At the GGA-PBE level, a (0 0 1) slab of ordered W₀.₅Mo₀.₅ (P2₁/m) (t_film = 5.2 Å) shows an average DOS within approximately ±0.2 eV of the Fermi level of 1.064 states/eV per atom.
According to GGA-PBE, a N-on-O substitution (site 2 of 3) in Al₂O₃ (aluminum(III) oxide) (R3m) (16.7% N doping, -2% biaxial strain in the (0001) plane) (remark: doubtful) has a cell parameter along the c axis of 18.18 Å and a change in average atomic volume of 2.976 %.
Measurements on GaAs (F-43m) find an ionisation energy of 5.5 eV (photoemission threshold). According to HSE06@PBE, a (101̄0) slab of wurtzite gallium monoarsenide (P6₃mc) (t_film = 6.9 Å) has an ionisation energy of 5.31 eV.
As measured, MnSi (P213) has a = 4.557 Å (cubic) and a density of 5.9 g/cm³ (given as specific gravity). According to GGA-PBE, B20 MnSi (P213) has a cell length a of 4.517 Å, a crystal density of 5.982 g/cm³, an average nearest-neighbour interatomic distance of 2.279 Å and a shortest interatomic contact of 2.279 Å.
According to PW91, the (11-20) surface of In2SbBi (R3m) (9.5 Å film) (remark: doubtful: it includes the strain energy of another functional's geometry) has a surface energy σ of 0.33 J m-2.
At the GGA-PBE level, InAl3Sb4 (Pmm2) shows a crystal density of 4.477 g/cm³, an average nearest-neighbour interatomic distance of 2.716 Å, a cell length a of 4.476 Å, a unit cell dimension b of 8.956 Å, a cell parameter along the c axis of 6.318 Å and an average distance from Al to its 4 nearest neighbors of 2.707 Å.
According to GGA-PBEsol, a neutral Hf vacancy in a sheet of HfNI (under -2% of biaxial strain in its plane, 24-atom cell) has a vertical distance between the top and bottom atoms of 7.261 Å, an average nearest-neighbor outward relaxation at the defect site of 0.159 Å and a maximum host-atom displacement of 0.190 Å.
At the PET-MAD-S 1.6+D3(BJ) (machine-learned potential) level, an atomically thin sheet of MoSSe (Pm) (2 layers thick) shows a cleavage energy of 0.44 J m-2.
At the GGA-PBE level, a (101̄0) slab of Ti₂CN (R3̄m) (t_film = 3.5 Å) (remark: doubtful: it includes the strain energy of another functional's geometry) shows a surface energy σ of 2.67 J m-2.
At the PBEsol+D3(BJ) level, an atomically thin sheet of ordered Cd₀.₅Mg₀.₅Cl₂ (C2/m) (layer count 1) shows an ionisation energy of 8.00 eV.
According to GGA-PBEsol, the (010) surface of CoNiAl5 (Cm) (4.2 Å film) has an average nearest-neighbour interatomic distance of 2.415 Å, a height difference between the highest and lowest nuclei in the film of 4.609 Å and a shortest interatomic contact of 2.278 Å.
At the PET-MAD-S 1.6 (machine-learned potential) level, Cu3Rh (Pm-3m) shows a V/N of 12.2 A^3/atom.
At the PBE+D3(BJ) level, an atomically thin sheet of SnZnSe₂ (R3m) (layer count 1) (remark: doubtful) shows an ionisation energy of 5.29 eV.
At the GGA-PBE level, a (112̄0) slab of 2H-copper aluminum dioxide (t_film = 7.2 Å) shows an average nearest-neighbour interatomic distance of 1.849 Å, a height difference between the highest and lowest nuclei in the film of 5.883 Å and a shortest interatomic contact of 1.781 Å.
According to rev-vdW-DF2, an atomically thin sheet of PbSe (lead monoselenide) (Cmcm) (2 layers thick) has an average nearest-neighbour interatomic distance of 2.835 Å, a vertical distance between the top and bottom atoms of 8.842 Å and a mean interlayer spacing ⟨d⟩ of 6.000 Å.
According to DFT-LDA, MgSn₂Ge₃O₆ (Pmm2) (remark: doubtful: it includes the strain energy of another functional's geometry) has an energy of mixing ΔE_mix (reference states: MgSn₅O₆ and MgGe₅O₆, both in space group Pmm2) of 7.762 meV/atom.
At the GGA-PBE level, a (0 1 0) slab of GaAl₃PAs₃ (Cm) (t_film = 6.0 Å) shows a CBM depth below vacuum of 4.98 eV.
At the GGA-PBE level, a (1 0 0) slab of Ga₃As₂Sb (Imm2) (t_film = 4.1 Å) shows an ionisation energy of 4.93 eV.
At the r2SCAN meta-GGA level, Al₅GaP₂As₃Sb (Cm) shows an E_f of -0.53 eV/atom.
At the GGA-PBE level, the (001) surface of Sc2Pt (Pnma) (12.4 Å film) shows a surface energy σ of 1.25 J m-2.
At the GGA-PBE level, Nb6InSn (Pm-3) shows a cell length a of 5.319 Å.
According to MACE-MPA-0 (machine-learned potential), MgCdZnO₃ (P3m1) (remark: without LO-TO splitting) has a top zone-centre optical mode of 563 cm⁻¹.
According to GGA-PBE, a (112̄0) slab of CuCrAsBr (R3m) (t_film = 3.7 Å) has a CBM depth below vacuum of 5.08 eV.
At the r2SCAN meta-GGA level, a (1 0 0) slab of YTaO₄ (yttrium orthotantalate) (P2₁) (t_film = 15.3 Å) shows a surface energy σ of 1.28 J m-2.
At the GGA-PBEsol level, AgCuIn4 (I422) shows an E_f of -0.03 eV/atom.
According to PBE+D3(BJ), W3MoTe2Se6 (Pm) has a V/N of 21.6 A^3/atom.
According to PBE+D3, ordered SnSe₀.₂₅S₁.₇₅ (P3m1) has an E_f of -0.42 eV/atom.
At the r2SCAN meta-GGA level, a Mn-on-Zr substitution in ZrTiCoSi₂ (I4̄m2) (1 out of 5) shows an average DOS within approximately ±0.4 eV of the Fermi level of 0.557 states/eV per atom, a spin polarisation of the electronic states near the Fermi level of 28.52 %, a total spin moment per cell of 11.3 μ_B and a maximum site-projected spin moment of 4.107 μ_B.
At the GGA-PBE level, Ga₄AlB₃N₄As₄ (P3m1) (remark: doubtful: it includes the strain energy of another functional's geometry) shows an energy of mixing ΔE_mix (reference states: GaAlNAs and GaBNAs, both in space group P3m1) of 45.53 meV/atom.
At the GGA-PBE level, Cd (elemental cadmium) (Fm3̄m) shows an average DOS within approximately ±0.2 eV of the Fermi level of 0.393 states/eV per atom.
At the GGA-PBEsol level, Hf₃CN₂ (Immm) shows an average DOS within approximately ±0.2 eV of the Fermi level of 0.257 states/eV per atom.
At the GGA-PBEsol level, ordered PtGe₀.₁₂₅Si₀.₈₇₅ (Pm) shows an average distance from Pt to its 10 nearest neighbors of 2.675 Å.